Computed values

Tl<sub>3</sub>VSe<sub>4</sub> [I-43m] / r2SCAN / energy of the self-trapped hole level above the valence band maximum: 0.46 eV / hole self-trapping energy: 0.02 eV
NaCl-type LaSb / PBEsol / crystal density: 6.44 g cm⁻³ / decomposition energy (negative if stable): -179 meV per atom / density of states at the Fermi energy: 0.13 per eV per atom